Relaxed structures from a DFT study of Mn on Ga's site at the perfect screw dislocation in GaAs (F-43m)

They can include metastable forms and reference structures, such as a clean host or a free molecule. Learned potentials proposed many of the starting structures, and made any amorphous part.

The defect in the dipole's cell (As288Ga287Mn, charge +2, net moment 4 μB), relaxed in r2SCAN:
576
Lattice="21.2493 -19.6576 2.0034 20.655 19.6576 -2.0062 0 0 16.0337" pbc="T T T"
Ga 30.109 10.234 -0.973
As 13.841 9.347 -0.754
As 27.778 9.465 -0.753
Ga 13.836 6.89 -0.679
As 25.458 6.198 -0.565
Ga 16.153 10.181 -0.604
Ga 23.121 10.266 -0.57
As 16.153 12.641 -0.572
Ga 25.432 13.559 -0.595
As 18.507 6.127 -0.508
Ga 20.814 6.971 -0.491
As 20.808 9.424 -0.534
As 23.115 12.72 -0.51
Ga 18.465 13.478 -0.48
Ga 18.533 3.675 -0.361
As 18.442 15.932 -0.332
Ga 20.744 16.786 -0.298
Ga 40.733 0.402 0.027
As 20.667 19.234 -0.031
Ga 5.795 0.481 0.115
As 25.708 -3.657 0.4
Ga 14.124 -2.956 0.387
As 5.692 2.92 0.389
Ga 28.036 -2.86 0.492
Ga 35.968 3.611 0.453
Ga 8.007 3.692 0.625
As 11.856 -3.884 0.697
As 33.641 2.755 0.693
As 8.011 6.16 0.737
As 30.404 -6.938 0.841
Ga 11.814 -6.299 0.775
Ga 31.297 6.945 0.899
As 10.336 9.402 0.982
As 31.292 9.402 0.979
As 9.463 -6.971 1.12
Ga 10.331 6.937 1.064
Ga 32.706 -6.109 1.172
As 32.676 -3.591 1.242
As 28.954 6.213 1.206
Ga 12.662 10.185 1.195
As 12.726 2.782 1.332
Ga 28.882 3.781 1.265
Ga 26.613 10.284 1.29
As 15.015 6.091 1.369
Ga 24.289 7.007 1.449
As 17.323 9.383 1.416
As 24.294 9.459 1.419
As 26.617 12.742 1.362
Ga 14.972 13.478 1.4
Ga 7.045 -2.769 1.529
Ga 35.015 -2.848 1.532
Ga 15.027 3.632 1.52
As 21.983 6.161 1.522
Ga 17.327 6.925 1.471
Ga 19.635 10.22 1.47
As 19.627 12.674 1.518
Ga 21.937 13.517 1.518
As 4.743 -3.641 1.584
As 26.609 2.942 1.58
As 10.715 -0.571 1.664
As 19.704 2.852 1.68
Ga 21.999 3.709 1.663
As 21.904 15.968 1.676
As 34.9 -0.369 1.895
Ga 12.948 0.367 1.921
Ga 26.631 0.521 1.931
As 17.501 -0.454 2.027
As 24.383 -0.395 1.998
Ga 2.29 0.438 2.004
Ga 19.79 0.405 1.973
Ga 37.244 0.39 2.031
As 6.963 -0.335 2.097
As 20.01 -16.807 2.297
Ga 22.316 -15.954 2.311
As 22.205 -3.689 2.298
Ga 17.57 -2.905 2.28
Ga 24.507 -2.844 2.341
As 22.287 -13.5 2.449
As 19.925 -6.987 2.448
As 15.271 -3.754 2.408
As 37.184 2.832 2.398
Ga 4.539 3.727 2.411
Ga 17.634 -12.744 2.496
Ga 24.6 -12.667 2.522
As 17.622 -10.285 2.547
Ga 19.938 -9.445 2.497
Ga 15.282 -6.208 2.543
Ga 22.236 -6.146 2.454
As 15.311 -13.58 2.598
As 24.594 -10.207 2.553
As 26.908 -6.911 2.616
As 29.251 -3.633 2.646
Ga 10.614 -2.917 2.616
Ga 26.907 -9.371 2.686
As 9.177 3.01 2.726
Ga 12.968 -9.48 2.76
As 12.97 -7.032 2.776
Ga 29.239 -6.12 2.797
Ga 32.519 3.685 2.762
As 32.471 6.132 2.856
Ga 30.113 10.245 3.037
Ga 9.08 0.605 3.072
As 11.523 6.107 3.135
As 33.913 -7.01 3.171
Ga 8.291 -6.101 3.189
As 30.141 3.021 3.217
Ga 11.525 3.637 3.231
Ga 31.548 -2.935 3.348
Ga 13.838 6.918 3.328
Ga 27.776 7.004 3.258
As 13.829 9.384 3.25
As 27.785 9.458 3.26
As 8.317 -3.632 3.364
As 25.459 6.2 3.45
Ga 16.146 10.2 3.394
Ga 23.116 10.258 3.438
As 16.139 12.664 3.419
Ga 25.427 13.55 3.406
As 36.208 -3.707 3.526
As 18.499 6.114 3.498
Ga 20.807 6.962 3.517
As 20.805 9.416 3.473
As 23.113 12.711 3.496
Ga 18.456 13.488 3.525
Ga 3.55 -2.834 3.647
As 16.215 2.81 3.584
Ga 18.521 3.659 3.648
Ga 25.449 3.756 3.596
Ga 38.526 -2.895 3.683
As 23.164 2.89 3.69
As 18.43 15.943 3.673
Ga 20.735 16.794 3.711
Ga 29.85 0.754 3.87
As 3.393 -0.396 3.99
As 20.957 -0.425 3.998
As 27.768 -0.39 3.999
As 38.479 -0.446 3.961
Ga 16.263 0.371 3.971
Ga 23.227 0.444 3.967
Ga 40.77 0.41 4.005
As 20.654 19.241 3.994
As 13.938 -0.485 4.072
Ga 5.66 0.436 4.077
Ga 33.943 0.435 4.071
As 23.484 -16.772 4.291
Ga 18.843 -15.987 4.333
As 18.737 -3.728 4.298
Ga 21.034 -2.875 4.271
Ga 18.763 -6.182 4.446
As 25.681 -3.653 4.417
Ga 14.079 -2.929 4.393
As 5.713 2.904 4.399
As 18.809 -13.535 4.479
As 25.764 -13.477 4.533
Ga 21.123 -12.695 4.462
As 21.107 -10.24 4.504
Ga 23.422 -9.406 4.541
As 16.454 -7.022 4.533
As 23.407 -6.947 4.485
Ga 27.997 -2.856 4.533
As 31.732 -0.596 4.476
Ga 36.01 3.653 4.465
Ga 14.154 -12.755 4.649
Ga 16.462 -9.475 4.569
Ga 25.721 -6.118 4.579
Ga 28.077 -12.662 4.704
As 14.147 -10.306 4.717
As 28.077 -10.208 4.712
As 11.747 -3.666 4.682
As 33.692 2.822 4.671
Ga 8 3.827 4.685
Ga 11.761 -6.15 4.776
As 7.989 6.249 4.761
Ga 30.403 -9.437 4.939
As 30.413 -6.978 4.858
Ga 31.286 6.957 4.923
As 10.339 9.404 4.994
As 31.287 9.41 4.991
As 9.453 -6.951 5.135
Ga 10.334 6.945 5.071
Ga 32.765 -6.305 5.182
As 28.958 6.181 5.231
Ga 12.666 10.171 5.24
As 32.813 -3.88 5.261
Ga 26.602 10.287 5.291
As 12.719 2.732 5.369
Ga 28.914 3.735 5.36
As 15.008 6.075 5.372
As 17.318 9.38 5.412
As 24.288 9.456 5.428
As 26.602 12.738 5.37
Ga 14.985 13.442 5.432
Ga 7.064 -2.812 5.503
Ga 15.024 3.609 5.535
As 21.979 6.16 5.531
Ga 17.32 6.919 5.474
Ga 24.284 7.005 5.463
Ga 19.632 10.22 5.473
As 19.628 12.677 5.519
Ga 21.941 13.522 5.521
As 4.749 -3.656 5.584
Ga 35.086 -2.94 5.568
As 26.614 2.922 5.601
Ga 9.043 0.551 5.677
As 19.7 2.852 5.687
Ga 21.996 3.709 5.675
As 21.914 15.977 5.676
As 35.157 -0.492 5.939
As 17.499 -0.461 5.974
As 6.834 -0.393 6.029
As 24.359 -0.397 6.017
Ga 19.778 0.404 5.951
Ga 37.403 0.389 6.024
Ga 26.617 0.488 5.97
Ga 12.852 0.326 6.136
Ga 2.292 0.44 6.051
As 20.017 -16.803 6.3
Ga 22.32 -15.958 6.315
As 22.195 -3.69 6.315
Ga 17.56 -2.909 6.275
As 15.263 -3.762 6.388
Ga 24.492 -2.841 6.365
As 37.207 2.819 6.398
Ga 4.537 3.725 6.393
As 22.291 -13.504 6.456
Ga 17.642 -12.726 6.508
Ga 24.602 -12.669 6.532
Ga 19.941 -9.438 6.51
As 19.924 -6.984 6.462
Ga 15.279 -6.215 6.539
Ga 22.234 -6.146 6.467
As 15.325 -13.554 6.62
As 17.627 -10.273 6.562
As 24.589 -10.214 6.561
As 26.896 -6.943 6.619
As 29.23 -3.686 6.633
Ga 12.964 -9.479 6.738
Ga 26.907 -9.402 6.689
As 12.961 -7.027 6.724
As 9.171 2.864 6.659
Ga 29.218 -6.15 6.797
Ga 10.613 -3.018 6.829
Ga 32.436 3.657 6.798
As 32.463 6.115 6.861
As 31.691 -0.64 7.009
As 10.699 -0.593 7.087
As 11.507 6.095 7.14
Ga 30.105 10.24 7.05
As 33.92 -7.033 7.246
Ga 8.269 -6.109 7.209
Ga 31.577 -3.073 7.174
Ga 11.479 3.633 7.208
As 30.121 2.863 7.3
Ga 13.836 6.884 7.336
Ga 27.759 7.028 7.251
As 13.841 9.338 7.262
As 27.774 9.47 7.257
As 8.275 -3.654 7.403
Ga 16.155 10.171 7.407
Ga 23.117 10.268 7.446
As 16.158 12.625 7.435
Ga 25.429 13.561 7.418
As 18.503 6.129 7.506
As 25.455 6.191 7.457
Ga 20.811 6.972 7.526
As 20.805 9.426 7.481
As 23.112 12.723 7.506
Ga 18.464 13.474 7.535
As 36.228 -3.76 7.575
Ga 3.564 -2.824 7.647
As 16.236 2.817 7.601
Ga 25.458 3.742 7.617
Ga 38.529 -2.908 7.708
As 23.161 2.891 7.7
Ga 18.53 3.676 7.656
As 18.446 15.928 7.683
Ga 20.746 16.785 7.717
Ga 33.851 0.339 7.877
As 38.48 -0.461 8.013
As 3.489 -0.383 8.008
As 20.911 -0.421 8.008
As 27.766 -0.403 7.985
Ga 16.428 0.381 7.974
Ga 23.191 0.444 7.978
Ga 40.757 0.406 8.039
As 20.664 19.232 7.993
As 14.189 -0.506 8.06
Ga 5.794 0.479 8.133
As 23.48 -16.769 8.303
Ga 18.854 -15.983 8.343
As 18.717 -3.722 8.306
Ga 21.014 -2.871 8.279
Ga 29.971 0.558 8.3
As 25.686 -3.669 8.418
Ga 14.125 -2.955 8.403
As 5.689 2.918 8.408
As 18.816 -13.534 8.486
As 25.766 -13.477 8.545
Ga 21.127 -12.696 8.468
As 21.109 -10.243 8.512
As 16.44 -7.014 8.544
As 23.406 -6.954 8.493
Ga 18.751 -6.177 8.455
Ga 27.992 -2.828 8.509
Ga 35.993 3.616 8.455
Ga 16.451 -9.469 8.58
Ga 23.422 -9.409 8.551
Ga 25.718 -6.126 8.582
As 33.68 2.737 8.627
Ga 8.005 3.688 8.642
Ga 14.139 -12.739 8.661
Ga 28.073 -12.643 8.749
As 14.128 -10.28 8.726
As 28.075 -10.193 8.738
As 11.856 -3.883 8.713
Ga 11.814 -6.297 8.793
As 8.009 6.154 8.756
As 30.406 -6.968 8.864
Ga 31.287 6.964 8.925
Ga 30.408 -9.433 8.952
As 10.334 9.388 9.003
As 31.294 9.417 9.002
As 9.461 -6.966 9.139
Ga 10.328 6.927 9.083
Ga 32.724 -6.196 9.204
As 28.941 6.255 9.22
Ga 12.666 10.155 9.224
As 32.731 -3.719 9.283
Ga 28.942 3.834 9.284
Ga 26.607 10.295 9.299
As 12.725 2.782 9.35
As 15.014 6.092 9.389
As 17.32 9.381 9.435
As 24.291 9.464 9.434
As 26.615 12.75 9.375
Ga 14.988 13.422 9.425
Ga 7.044 -2.77 9.546
Ga 15.026 3.633 9.538
As 21.981 6.164 9.54
Ga 17.326 6.925 9.489
Ga 24.287 7.012 9.465
Ga 19.632 10.22 9.487
As 19.624 12.674 9.537
Ga 21.934 13.518 9.535
As 4.741 -3.639 9.599
Ga 35.056 -2.943 9.574
As 26.659 2.91 9.595
As 10.715 -0.57 9.68
As 19.7 2.855 9.699
Ga 21.996 3.711 9.683
As 21.901 15.969 9.696
As 34.958 -0.498 9.897
Ga 12.948 0.367 9.939
Ga 26.607 0.446 9.94
As 17.495 -0.453 10.05
As 24.343 -0.397 10.015
Ga 2.288 0.437 10.027
Ga 19.781 0.409 10.001
Ga 37.267 0.374 10.016
As 6.962 -0.336 10.116
As 20.018 -16.805 10.313
Ga 22.321 -15.952 10.329
As 22.191 -3.694 10.314
Ga 17.569 -2.904 10.3
As 15.27 -3.752 10.427
Ga 24.486 -2.84 10.354
As 37.183 2.812 10.405
Ga 4.536 3.725 10.43
As 22.288 -13.5 10.466
Ga 17.635 -12.74 10.513
Ga 24.599 -12.668 10.54
Ga 19.937 -9.445 10.515
As 19.922 -6.989 10.465
Ga 22.23 -6.149 10.47
As 15.317 -13.581 10.612
As 17.623 -10.284 10.564
As 24.592 -10.21 10.57
As 26.904 -6.919 10.628
Ga 15.282 -6.205 10.562
As 29.255 -3.647 10.627
Ga 10.615 -2.915 10.633
Ga 26.904 -9.376 10.702
As 9.176 3.009 10.744
Ga 12.97 -9.473 10.78
As 12.972 -7.026 10.794
Ga 29.23 -6.12 10.802
Ga 32.488 3.646 10.758
Ga 30.022 0.621 10.862
As 32.486 6.106 10.851
Ga 9.08 0.604 11.089
Ga 30.115 10.252 11.056
As 33.923 -7.054 11.209
Ga 8.291 -6.098 11.207
As 30.133 3.019 11.235
As 11.522 6.104 11.156
Ga 31.572 -2.983 11.307
Ga 11.524 3.636 11.251
Ga 27.763 7.044 11.26
As 13.831 9.377 11.282
As 27.779 9.487 11.273
As 8.318 -3.63 11.381
Ga 13.839 6.914 11.353
Ga 16.15 10.189 11.424
Ga 25.427 13.549 11.424
As 36.241 -3.788 11.548
As 18.498 6.117 11.518
As 25.461 6.2 11.459
Ga 20.807 6.964 11.534
As 20.804 9.418 11.49
Ga 23.116 10.261 11.455
As 16.143 12.647 11.457
As 23.112 12.713 11.513
Ga 18.456 13.484 11.548
As 16.213 2.811 11.603
Ga 25.467 3.749 11.567
Ga 38.531 -2.911 11.705
Ga 3.548 -2.835 11.665
As 23.174 2.895 11.703
Ga 18.519 3.662 11.667
As 18.427 15.939 11.701
Ga 20.73 16.791 11.734
As 27.936 -0.329 11.923
As 38.455 -0.461 11.978
As 3.39 -0.397 12.011
As 20.959 -0.422 12.024
Ga 33.977 0.34 12.033
Ga 16.261 0.373 11.993
Ga 23.23 0.449 11.988
Ga 40.751 0.4 12.029
As 20.641 19.239 12.017
As 31.735 -0.608 12.097
As 13.937 -0.483 12.092
Ga 5.658 0.436 12.096
As 23.481 -16.773 12.311
Ga 18.839 -15.996 12.348
As 18.739 -3.726 12.318
Ga 21.036 -2.872 12.29
As 25.692 -3.644 12.412
Ga 14.081 -2.927 12.412
As 5.712 2.904 12.417
As 18.808 -13.541 12.495
Ga 21.12 -12.698 12.479
As 21.107 -10.241 12.521
As 23.41 -6.944 12.498
Ga 18.764 -6.18 12.464
Ga 27.989 -2.775 12.465
Ga 36.01 3.632 12.476
As 25.762 -13.479 12.551
Ga 16.464 -9.474 12.585
Ga 23.422 -9.404 12.557
As 16.456 -7.021 12.551
Ga 25.724 -6.107 12.586
As 33.709 2.757 12.637
Ga 14.157 -12.757 12.661
Ga 28.075 -12.664 12.721
As 14.151 -10.308 12.732
As 28.073 -10.211 12.728
As 11.748 -3.663 12.7
Ga 8 3.828 12.703
Ga 11.763 -6.146 12.793
As 7.989 6.251 12.779
As 30.404 -6.982 12.867
Ga 31.299 6.944 12.916
Ga 30.398 -9.439 12.953
As 10.337 9.412 13.011
As 31.297 9.402 13.004
Ga 10.334 6.95 13.089
As 9.455 -6.945 13.156
Ga 32.754 -6.315 13.199
As 28.953 6.233 13.223
As 32.8 -3.898 13.258
Ga 28.913 3.803 13.259
Ga 12.661 10.185 13.264
Ga 26.602 10.289 13.314
As 12.72 2.733 13.388
As 15.01 6.074 13.394
As 17.321 9.379 13.441
As 24.289 9.457 13.444
As 26.602 12.739 13.392
Ga 35.091 -3.001 13.548
Ga 7.064 -2.812 13.52
As 21.981 6.162 13.547
Ga 17.322 6.92 13.498
Ga 24.287 7.005 13.469
Ga 19.635 10.22 13.494
As 19.63 12.677 13.54
Ga 14.978 13.448 13.46
Ga 21.942 13.522 13.541
As 4.749 -3.657 13.602
As 26.635 2.945 13.591
Ga 15.024 3.609 13.555
Ga 9.044 0.552 13.694
As 19.703 2.853 13.703
Ga 21.998 3.711 13.681
As 21.915 15.976 13.696
Ga 26.703 0.503 13.867
As 35.103 -0.593 13.956
As 17.503 -0.46 13.995
As 6.836 -0.392 14.046
As 24.429 -0.385 14.014
Ga 37.34 0.342 14.047
Ga 19.783 0.405 13.974
Ga 2.283 0.438 14.07
Ga 12.85 0.327 14.154
As 20.003 -16.811 14.322
Ga 22.31 -15.963 14.334
As 22.214 -3.681 14.329
Ga 17.564 -2.907 14.294
As 15.266 -3.76 14.407
Ga 24.519 -2.833 14.365
As 37.176 2.789 14.424
Ga 4.535 3.727 14.411
As 22.287 -13.508 14.473
Ga 17.64 -12.733 14.524
Ga 24.599 -12.669 14.55
Ga 19.942 -9.438 14.526
As 19.931 -6.981 14.479
Ga 22.242 -6.14 14.482
As 15.325 -13.57 14.629
As 17.629 -10.277 14.577
As 24.588 -10.213 14.577
As 26.895 -6.937 14.629
Ga 15.282 -6.213 14.555
As 29.206 -3.672 14.595
As 31.686 -0.583 14.583
Ga 26.906 -9.398 14.704
As 12.964 -7.026 14.741
As 9.172 2.865 14.676
Ga 12.969 -9.477 14.751
Ga 29.215 -6.136 14.8
Ga 10.612 -3.017 14.846
Ga 32.52 3.617 14.769
As 32.477 6.091 14.863
Ga 31.524 -2.996 15.101
As 10.698 -0.593 15.105
Ga 8.27 -6.108 15.227
As 30.115 3.018 15.237
Ga 11.479 3.637 15.225
As 11.507 6.1 15.156
As 33.908 -7.013 15.273
Ga 29.774 0.659 15.277
Ga 27.768 7.021 15.269
As 8.275 -3.653 15.421
As 36.207 -3.751 15.603
As 16.238 2.816 15.618
Ga 25.449 3.752 15.587
Ga 38.512 -2.907 15.732
Ga 3.565 -2.826 15.666
As 23.163 2.891 15.708
Mn 33.753 0.39 15.832
As 38.447 -0.459 16.044
As 3.491 -0.383 16.023
As 20.944 -0.418 16.02
As 27.795 -0.408 16.035
Ga 16.426 0.381 15.991
Ga 23.237 0.445 15.978
As 14.188 -0.506 16.077
As 23.477 -16.769 16.321
As 18.728 -3.719 16.323
Ga 21.029 -2.868 16.293
Ga 18.828 -16.002 16.365
As 18.807 -13.546 16.503
Ga 21.12 -12.702 16.486
As 21.109 -10.245 16.528
As 23.414 -6.948 16.51
Ga 18.756 -6.176 16.471
As 25.767 -13.474 16.562
Ga 16.454 -9.471 16.594
Ga 23.423 -9.407 16.568
As 16.444 -7.014 16.56
Ga 25.729 -6.12 16.597
Ga 14.146 -12.744 16.668
As 14.13 -10.284 16.74
Ga 28.075 -12.635 16.765
As 28.079 -10.182 16.753
Ga 30.411 -9.413 16.967
